Simulation summary

| formula | space group | theory | E_form [eV per atom] |
|---|---|---|---|
| Ba₂BeN₂ | I4/mmm | r²SCAN | -0.86 |